Calculated properties

1. cubic Ba2CmTiO6 (Fm-3m): r2SCAN meta-GGA minimum titanium–oxygen bond distance d_min 1.97 Å, closest curium–oxygen separation 2.22 Å, minimum barium–oxygen bond distance d_min 2.97 Å
2. hexagonal SnPtTb (P-62m): r2SCAN meta-GGA unscreened Drude plasma energy 2.88 eV, minimum principal-axis bare plasma energy ħω_p,min 2.25 eV, lowest plasmon excitation energy 14.73 eV, solar-weighted absorptance of an optically thick sample 49 %, visible light transmission (VLT) through a 10 nm film 24 %, width of the hyperbolic region 0.00 eV
3. CaAgAl6 (P4/mmm): r2SCAN meta-GGA shortest Al–Al distance 2.56 Å, minimum silver–aluminum bond distance d_min 2.62 Å, minimum calcium–aluminum bond distance d_min 3.28 Å
4. monoclinic NpY2Li3S6 (C2/m): HSE06 hybrid DFT calculated smallest valence-to-conduction band separation at the same k-point 1.97 eV
5. BaBi4Cu3O12 (Im-3): r2SCAN+U DOS(EF) 0.12 per eV per atom
6. Na3AlP2 (Ibam): r2SCAN meta-GGA shear modulus G 17.9 GPa, E 44.6 GPa, lateral contraction ratio ν 0.25, volumetric mass density 1.96 g/cm3, bulk modulus under hydrostatic loading 28.3 GPa, universal anisotropy index A^U 0.65; vs measured: density 1.94 g/cm³ (orthorhombic, calculated from X-ray cell)
7. monoclinic NpInCsSe3 (P2_1/m): r2SCAN+rVV10 intraband plasma frequency 1.62 eV, Fermi-surface rms average of vF 3.57 ×10⁵ m/s, ρ0 × λ 75.2 ×10⁻¹⁶ Ω m², minimum plasma energy ħω_p 0.15 eV, largest intraband plasma frequency 2.75 eV, resistivity scaling figure of merit ρλ for the best axis 26.6 ×10⁻¹⁶ Ω m²
8. orthorhombic PdNa2O2 (Immm): r2SCAN meta-GGA density of states effective mass for electrons 2.0 m0, effective density of states at the conduction band edge at 300 K 7.3e+19 cm^-3, gap to the next-higher conduction band 2.61 eV, effective mass of holes 2.7 m0, DOS effective mass m*_DOS (holes) 3.9 m0, valence band effective density of states Nv at 300 K 1.9e+20 cm^-3
9. triclinic C11H11ClN2O3 (P-1): r2SCAN+rVV10 elastic constant C11 16.1 GPa, elastic constant C12 8.4 GPa, elastic constant C13 11.4 GPa, elastic constant C22 36.0 GPa, elastic constant C23 14.1 GPa, elastic constant C33 24.9 GPa
10. orthorhombic RhPdO4 (Fdd2): r2SCAN meta-GGA average QTAIM charge of Pd 1.55 e, average QTAIM charge of Rh 1.72 e, average QTAIM charge of O -0.82 e
11. C13H10Cl2O3S (P-1): r2SCAN+rVV10 bulk/shear modulus ratio 2.63, speed of sound (longitudinal) 3.31 km s⁻¹, transverse sound velocity 1.66 km s⁻¹, Debye sound velocity vD 1.86 km s⁻¹, θ_Debye 250 K, minimal lattice thermal conductivity (k_min) 0.75 W/(m K)
12. orthorhombic Ag2OF (Imma): r2SCAN meta-GGA net magnetization 0.00 μB/atom
13. tetragonal Sn2La4C (I4/mmm): r2SCAN meta-GGA shear modulus G 31.1 GPa, E 78.5 GPa, lateral contraction ratio ν 0.26, volumetric mass density 6.02 g/cm3, bulk modulus under hydrostatic loading 55.4 GPa, universal anisotropy index A^U 0.33
14. cubic PaMgRa2O6 (Fm-3m): r2SCAN meta-GGA magnitude of the spin contribution to the oxygen magnetic moment in the presence of SOC 0.00 μB, total spin magnetic moment with spin-orbit coupling 0.00 μB per formula unit
15. y-Y2Si2O7: r2SCAN+SOC hole-band spin splitting 0.00 meV, linear spin-splitting coefficient for holes 0.00 eV Å, CB spin splitting 0.00 meV, conduction band spin splitting parameter αc 0.00 eV Å
16. trigonal HgAsP (P3m1): r2SCAN+rVV10 B0 30 GPa
17. CsRbReS4 (P21/m): HSE06 hybrid DFT calculated smallest valence-to-conduction band separation at the same k-point 0.73 eV
18. MnRhVSe4 (P1): r2SCAN shifted to the HSE06 gap refractive index n (λ → ∞) 4.00, clamped-ion dielectric permittivity ε(∞) 16.0, real part of the complex refractive index at 589 nm 3.85, long-wavelength birefringence 0.512, birefringence at 589 nm 0.717, absorption threshold for vertical transitions at α = 1 μm⁻¹ 0.98 eV
19. InSn2Se4 (I-42d): r2SCAN+rVV10 reflectance at 450 nm 32 %, reflectance at 550 nm 39 %, reflectance at 633 nm 39 %, reflectance at 650 nm 38 %
20. orthorhombic PdRb2Se2 (Immm): r2SCAN+rVV10 electron effective mass along a 0.42 m0, b-axis electron effective mass 0.59 m0, electron effective mass along [001] 9.3 m0
21. tetragonal TlSr2Na2 (I4/mmm): r2SCAN meta-GGA width of the hyperbolic region 0.00 eV, average imaginary part of the interband relative permittivity (800–2500 nm) 24
22. hexagonal In2Ni3Ca (P6/mmm): r2SCAN meta-GGA (remark: metallic, and in good metals electrons carry most of the heat) bulk/shear modulus ratio 1.81, speed of sound (longitudinal) 4.93 km s⁻¹, transverse sound velocity 2.78 km s⁻¹, Debye sound velocity vD 3.09 km s⁻¹, θ_Debye 354 K, minimal lattice thermal conductivity (k_min) 0.86 W/(m K)
23. monoclinic AmSr2K3O6 (C2/m): r2SCAN meta-GGA density of states effective mass for electrons 7.8 m0, effective density of states at the conduction band edge at 300 K 5.5e+20 cm^-3, separation between the lowest conduction band and the next one of the same spin 0.00 eV, ΔE from CBM to opposite-spin CBM 1.70 eV, effective mass of holes 8.0 m0, DOS effective mass m*_DOS (holes) 12 m0
24. Ba2Se3 (I41md): r2SCAN+rVV10 shear modulus G 17.3 GPa, E 44.6 GPa, lateral contraction ratio ν 0.29, volumetric mass density 5.36 g/cm3, bulk modulus under hydrostatic loading 34.6 GPa, universal anisotropy index A^U 0.60